Calculated properties

* amorphous InZnO_x (In/Zn = 5/1), O atom (bonded to 4 In at 2.08 to 2.37 Å), pristine structure from quench run 4: HSE06 on r2SCAN geometries (remark: such values missed their lab check; a learned potential made the glass) ¹⁷O quadrupolar coupling constant C_Q 3.51 MHz
* hexagonal La2O3 (P-3m1), Hf on La's site next to Sr on La's site, in its lowest form at each charge: HSE06 (remark: unreliable, as a carrier is only weakly bound; depends on the cell's size; not checked against measurements) strain derivative of the defect formation energy, dE_f/dε, for biaxial tension in the (001) plane, q = -2, E_F at the VBM -44 meV/%, lowest slope of formation energy vs. tensile strain among defect orientations, uniaxial stress along [100], charge -2, Fermi level at the valence band maximum -14 meV/%, maximum strain derivative of the defect formation energy over orientations, uniaxial tension along [100], charge state -2, Fermi level at the VBM -2 meV/%
* zircon-type HfSiO4, substitutional fluorine impurity at the oxygen site paired with a substitutional boron impurity at the silicon site (F_O–B_Si), charge -1, spin 1/2, about Cs symmetry, nucleus: Si with 4 O at 1.65 to 1.70 Å, 2.55 Å from the atom with the most spin: r2SCAN on HSE06 geometries (remark: this charge is never the stable one; the isotropic part lacks core polarization) ²⁹Si Fermi contact term -126 MHz, ²⁹Si anisotropic hyperfine parameter b (with A∥ = a + 2b) -15.8 MHz
* Mg- and Mo-codoped o-HfO2 (Pca2₁), Mg at 3.12% and Mo at 3.12% of the cation sublattice, fully relaxed, one Hf30MgMoO64 SQS, uniform switching through the tetragonal P4_2/nmc structure: r2SCAN+rVV10 (remark: not checked against measurements) energy barrier for polarization reversal 64.0 meV per formula unit, ΔE between final and initial polarization states, E_final − E_initial, with dopants kept on their original sites -1.5 meV per formula unit, switched charge density along c divided by two (P_s) 53.5 μC cm⁻²
* wurtzite AlN(0001) capacitor with short-circuited W(110) electrodes, 8 cation planes thick, bcc W strained to fit the film, abrupt single-domain model, polarized from bottom to top, with one N vacancy in the layer of cation plane 4 from the bottom, one per 42 Å², neutral cell, planes counted from the interface that the polarization points away from: r2SCAN+rVV10 (remark: not checked against measurements) avg. cation Bader charge, cation plane no. 1 2.39 e, avg. cation Bader charge, cation plane no. 2 2.40 e, avg. cation Bader charge, cation plane no. 3 2.36 e, avg. cation Bader charge, cation plane no. 4 2.10 e, avg. cation Bader charge, cation plane no. 5 2.39 e, avg. cation Bader charge, cation plane no. 6 2.39 e
* amorphous InZnO_x (In/Zn = 1/2), O atom (neighbours Zn at 1.91 Å (which has 3 O), Zn at 1.95 Å (4 O), Zn at 2.00 Å (4 O), Zn at 2.07 Å (5 O); 2.73 Å from the defect) at an O vacancy (charge 0; the missing O was bonded to 1 In and 3 Zn; nearest metals In at 1.9 Å, Zn at 2.0 Å, Zn at 2.5 Å, Zn at 2.6 Å and Zn at 3.3 Å): r2SCAN with a full core hole (remark: such values missed their lab check; a learned potential made the glass; the structure isn't a minimum in HSE06; includes a lasting rearrangement of the glass) O K-edge absorption onset shift relative to the same atom without the defect -0.06 eV, defect-induced shift of the same atom's O K-edge absorption centroid 0.01 eV
* amorphous In-Ga-Zn oxide (In:Ga:Zn = 2:3:1), O atom (neighbours Ga at 1.89 Å (which has 4 O), Zn at 2.11 Å (5 O), In at 2.19 Å (6 O), In at 2.43 Å (5 O)), defect-free, quenched sample 5, 1 eV broadening, energy scale calibrated to ZnO's measured peak: r2SCAN with half a core hole (remark: not checked against measurements; a learned potential made the glass) σ_peak (O K-edge absorption, 1st of 3 peaks) 0.90 Mb, cross section at the 2nd of 3 maxima in the O K-edge NEXAFS 0.96 Mb, absolute height of the 3rd of 3 oxygen K-edge absorption peaks 0.82 Mb
* gas-phase abstraction Mo((CH3)3CN)2Cl2 + CH3 → Mo((CH3)3CN)2Cl + CH3Cl: ωB97X-D3(BJ) partial atomic charge (Hirshfeld) on Mo in product 1 0.64 e, C-Cl distance (new bond, second product) 1.77 angstrom, second-product Mayer bond order for the newly created C–Cl bond 0.97, charge on the carbon centre in the second product by Hirshfeld partitioning -0.08 e
* acetylacetone (enol) adsorbed on bare amorphous HfO2, coverage 0.84 per nm², reacted: split into C5H7O2 (on Hf) and H (on O), 1 O-H bond opened: HSE06-D3//r2SCAN+rVV10 (remark: not checked against measurements; one small patch, and a learned potential made the glass; other products may be lower) reaction energy for chemisorption from the gas, with reaction at the surface (negative = exothermic) -2.81 eV
* tetragonal GeO2, germanium vacancy (V_Ge), M_tot = 1 μ_B at q = -3, M_tot = 0 μ_B at q = -4: DD-r2SCAN transition level (3−/4−) above E_v 2.75 eV, transition level (3−/4−) below E_c 2.25 eV
* monoclinic ZrO2 (P21/c), C on O's site next to Sc on Zr's site, charge +1, spin 1, on the O site with 3 Zr at a mean 2.09 Å, about C1 symmetry, nucleus: O with 1 C at 1.31 Å, 1 Sc at 2.18 Å and 2 Zr at 2.22 to 2.86 Å, 1.31 Å from the atom with the most spin: DD-PBE0 on HSE06 geometries ¹⁷O A_iso -11.4 MHz, ¹⁷O anisotropic hfi parameter (A∥ − a)/2 11.5 MHz, oxygen-17 quadrupole coupling constant (QCC) -5.50 MHz, integrated spin magnetization in the atom's Voronoi volume 0.273 electrons
* InGaZnO4 quenched into the amorphous state at 3 K ps⁻¹, In atom (bonded to 6 O; 3.40 Å from the defect) at an O vacancy with one H 4.4 Å away (charge +1; as H on metal; the missing O was bonded to 2 Ga and 1 Zn; the metals nearest to the vacant site are Ga at 1.8 Å, Ga at 2.0 Å, Zn at 2.7 Å, Zn at 2.9 Å and Zn at 3.2 Å): r²SCAN (remark: not checked against measurements; a learned potential made the glass; without the cell's charged background, about 0.2 eV higher per unit of positive charge; with the core hole its sign may differ) initial-state In 1s core-level binding energy shift relative to the In average in the defect-free film -0.13 eV, In 1s binding energy shift in the initial-state approximation, relative to the same atom without the defect 0.03 eV
* chlorinated rutile TiO2(110), with 2.6 terminal Cl and 2.6 bridging Cl per nm², C atom (bonded to 3 H and C) of intact adsorbed EtOH, θ = 0.87 nm⁻²: HSE06 ΔSCF on r2SCAN+rVV10 geometries (remark: not checked against measurements) C 1s BE shift relative to the free EtOH molecule (C bonded to 3 H and C) 0.11 eV
* bare Mo(110) slab, O atom (bonded to C and Hf) of intact adsorbed Hf(OEt)4, θ = 0.65 nm⁻²: RPBE ΔSCF on r2SCAN+rVV10 geometries (remark: its lab check passed, but had no case like this) O 1s binding energy (referenced to the Fermi level, calibrated to one measured line) 531.36 eV
* SiO2 on the polar faces of GaN, added O atom (bonded to 3 Ga at 1.92 to 1.95 Å; 1.4 Å into the GaN from the interface at the Ga face (0001) of GaN) at an N vacancy with added O (charge -1; 1.4 Å into the GaN from the interface at the Ga face (0001) of GaN) in a stack: HSE06 (remark: one small model of the interface) ground-state O partial charge from intrinsic atomic orbitals -0.73 e
* isolated In adatom on Rh(111): transition-state theory on PBEsol (remark: the same calculation in r2SCAN+rVV10 missed its lab check on barriers) site-to-site jump frequency per path along the easiest direction at 25 °C 5.4e+10 s⁻¹
* a-Al2O3/a-In3GaZn2O8 stack, O atom (bonded to 3 Al at 1.77 to 1.94 Å; 2.4 Å from the defect's centre; 4.5 Å into the amorphous Al2O3 from the interface) at an O vacancy (charge +2; 3.3 Å into the amorphous Al2O3 from the interface) in a stack: r2SCAN ΔSCF on HSE06 geometries (remark: atoms' shifts narrowly missed their lab check; one small model of the interface; includes a wider rearrangement of the stack) O 1s CLS vs. mean BE inside defect-free a-Al2O3 0.95 eV
* amorphous InGaO_x (In/Ga = 2/1), Ga atom (bonded to 4 O; to 5 O without the defect; 2.81 Å from the defect) at an O vacancy (charge +2; the missing O was bonded to 3 Ga; nearest metals Ga at 2.2 Å, Ga at 2.5 Å, Ga at 2.6 Å, Ga at 2.8 Å and Ga at 3.1 Å): r²SCAN (remark: not checked against measurements; a learned potential made the glass; the structure isn't a minimum in HSE06; without the cell's charged background, about 0.2 eV higher per unit of positive charge; with the core hole its sign may differ) initial-state Ga 1s core-level binding energy shift relative to the Ga average in the defect-free film 0.58 eV, Ga 1s binding energy shift in the initial-state approximation, relative to the same atom without the defect 0.22 eV
* sulfur-doped SiGe (F-43m) with a dopant concentration of 3.7×10²⁰ atoms/cm³ (1.56% of the silicon replaced), ordered alloy, neutral dopants in a periodic supercell, undoped r2SCAN lattice parameters, -43m site symmetry, without SOC: HSE06 on r2SCAN geometries (remark: not checked against measurements; another form is close in energy, and other methods may prefer it; its carriers are neither clearly free nor bound) energy separation of filled and empty bands in the doped crystal at the calculated k-points 0.173 eV
* Co (P6_3/mmc), cleavage fracture on a (0001) plane decorated with Bi_Co substitutional defects, Γ_Bi = 4.78 nm⁻² (1 per 4 primitive 2D cells), cell charge q = 0, cleaved between atomic planes spaced by 1.98 Å: r2SCAN on rescaled PBEsol geometries (remark: not checked against measurements) W_sep(with Bi) − W_sep(pure) per Bi atom for rigid cleavage -2.21 eV, ideal cleavage strength (rigid separation, estimated at the opening where the PBEsol stress peaks) 21.0 GPa, relative change in cohesive strength vs. the pure crystal (estimated at the separation where the PBEsol traction peaks) -39.6 %
* the aqueous cleavage of the Si-Ge bond of SiF3-Ge(SiH3)3 (a cluster model of SiGe) by F⁻, 3 further explicit waters, etchant at 1 mol/L, associative path: PBE0-D3(BJ)/SMD//B3LYP-D4 (remark: this method missed its lab check; the change with temperature is unreliable; rough, as its top isn't a saddle; ωB97M-V's barriers for Ge and SiGe are far above those from measured etch rates) per-bond log10 TST rate (rate in s⁻¹) for 1 M etchant at T = 80 °C 6.3
* GaN, layered hexagonal, buckling suppressed by constraint, In dopant on 16.7% of cation sites, wz (0001) in-plane lattice, ε_∥ = +3%, 1 SQS, Ga40In8N48: LDA (remark: not checked against measurements) cell parameter a 3.307 angstrom, unit-cell edge c 4.832 angstrom
* bixbyite In2O3 (Ia-3), substitutional selenium impurity at the oxygen site (Se_O), net spin moment: 1 μB for charge +3, 0 μB for charge +2, metastable defect configuration for charge +2: r2SCAN + one-dimensional multiphonon theory with HSE06 coupling (remark: it has rearranged away from the named sites; one charge is never the lowest (negative U); other routes probably dominate; such values missed their lab check badly, and real capture can be far faster) electron trapping cross-section at 300 K, direct multiphonon mechanism, trap charge +3 before capture 9.7e-15 cm²
* C-type Y2O3, substitutional cobalt impurity at the yttrium site (Co_Y), charge -2, spin 1, on the Y site with 6 O at a mean 2.28 Å, about C1 symmetry, nucleus: O with 4 Y at 2.24 to 2.30 Å, 3.74 Å from the atom with the most spin: r2SCAN on HSE06 geometries oxygen-17 quadrupole coupling constant (QCC) -0.80 MHz, integrated spin magnetization in the atom's Voronoi volume -0.019 electrons
* the gas-phase ligand exchange Co(CH2CHCH2)(CO)3 + TiCl4 → CoCl(CO)3 + Ti(CH2CHCH2)Cl3: ωB97X-D3(BJ) entropy of reaction at 298 K and 1 bar 62.9 J/(mol K), ΣZPE(products) − ΣZPE(reactants) -11.1 kJ/mol
* zinc-blende InP, indium vacancy paired with a substitutional oxygen impurity at the phosphorus site (V_In–O_P), charge -1, spin 1/2, about Cs symmetry, nucleus: In with 4 P at 2.54 to 2.58 Å, 2.55 Å from the atom with the most spin, mean of 2 alike: HSE06 (remark: the isotropic part lacks core polarization) principal ¹¹⁵In hyperfine coupling constant of smallest magnitude -92.0 MHz, ¹¹⁵In A-tensor principal component (middle in magnitude) -97.6 MHz, largest-magnitude principal value of the ¹¹⁵In hyperfine tensor -103 MHz
* bare Pt(111) slab, F atom (bonded to Pt of the surface) of the adsorbed product of the step WF6 → WF5* + F*, θ = 0.94 nm⁻²: r2SCAN on r2SCAN+rVV10 geometries (remark: the program warned about the relaxation's electronic state; the product may have lower forms) net Bader charge of the fluorine atom in the ground state -0.54 e, Bader charge on core-ionised F, counting the hole's positive charge 0.01 e, extra electrons in the adsorbate's Bader volumes with the core hole relative to the ground state (overestimate of charge transfer) 0.50
* w-AlN, substitutional scandium impurity at the aluminum site paired with a substitutional germanium impurity at the aluminum site (Sc_Al–Ge_Al), charge -1, atom: Sc with 4 N at 1.99 to 2.14 Å, part of the defect: HSE06 ΔSCF on r2SCAN geometries (remark: such values missed their lab check, which had only other elements) Sc 2p BE shift referenced to the scandium-on-aluminum defect with charge 0 -1.04 eV
* amorphous InGaO_x (In/Ga = 3/1), O atom (bonded to 4 In; 3.26 Å from the defect) at an O vacancy (charge 0; the missing O was bonded to 4 In; nearest metals In at 1.5 Å, In at 2.2 Å, In at 2.2 Å, In at 2.5 Å and In at 3.7 Å): r²SCAN (remark: such values missed their lab check; a learned potential made the glass; the sign means little, as η is near 1) ¹⁷O quadrupolar coupling constant C_Q -1.87 MHz, quadrupole asymmetry parameter η 0.90
* TiC (Fm-3m), vacancy-mediated migration of potassium, at a Ti lattice site with a paired Ti vacancy, rich limits bounded by the pure elements or by spontaneously forming vacancies, no competing compounds included: optB86b-vdW on r2SCAN geometries (remark: the same calculation in r2SCAN missed its lab check; an upper bound; a lower path may be missing; diffusion in real samples may be far faster) Ti-rich activation energy for diffusion via equilibrium vacancies 5.92 eV, C-rich activation energy for diffusion via equilibrium vacancies 5.06 eV
* amorphous GaZnO_x (Ga/Zn = 1/1), Zn atom (bonded to 4 O; 2.98 Å from the defect) at interstitial H (charge -1; as H on metal; nearest metals Ga at 1.6 Å, Zn at 2.1 Å, Ga at 2.9 Å, Zn at 3.0 Å and Zn at 3.3 Å): LAK on r2SCAN geometries (remark: such values missed their lab check; a learned potential made the glass; usually not the lowest form at this charge) ⁶⁷Zn quadrupolar coupling constant C_Q 16.7 MHz
* the aqueous half-reaction [Cu(C7H4O3)(H2O)4] + e⁻ ⇌ [Cu(C7H5O3)(OH)]⁻ + 3 H2O, ligand, in any protonation state: salicylate: ωB97M-V/SMD//B3LYP-D4 with no outer waters and a literature proton hydration energy (remark: this method missed its lab check; the method's mean absolute error on like measurements is 0.49 V) E° vs SHE 0.33 V